Computed values

Sr4Br3Cl5 (Pm); LDA; mean atomic volume: 29.2 Å^3/atom
MnCu4In (F-43m), +3% uniaxial strain parallel to [110]; r2SCAN+rVV10; mean atomic volume: 13.7 Å^3/atom